Within an independent-particle absorption spectrum (r²SCAN, shifted to HSE06's gap), Zn2NBr (No. 33) is found to have a birefringence at 589 nm of 0.049, a refractive index at 589 nm of 2.20 and a theoretical energy of the absorption threshold above the fundamental gap of 0.13 eV.
SnBrF (No. 129) was studied in an independent-particle absorption spectrum (r²SCAN, shifted to HSE06's gap), where its birefringence at 589 nm equals 0.351, its refractive index at 589 nm equals 2.42 and its theoretical energy of the absorption threshold above the fundamental gap equals 1.21 eV.
Within an independent-particle absorption spectrum (r²SCAN, shifted to HSE06's gap), bromine trifluoride (BrF3) (No. 36) is found to have a birefringence at 589 nm of 0.529, a refractive index at 589 nm of 1.74 and a theoretical energy of the absorption threshold above the fundamental gap of 0.61 eV.
SrInPO4 (Pnma) was studied in an independent-particle absorption spectrum (r²SCAN+rVV10, shifted to HSE06's gap), where its birefringence at 589 nm equals 0.115, its refractive index at 589 nm equals 2.06 and its theoretical energy of the absorption threshold above the fundamental gap equals 0.14 eV.
CuKSe (No. 194) was studied in an independent-particle absorption spectrum (r²SCAN+rVV10, shifted to HSE06's gap), where its birefringence at 589 nm equals 0.612, its refractive index at 589 nm equals 2.54 and its theoretical energy of the absorption threshold above the fundamental gap equals 0.00 eV.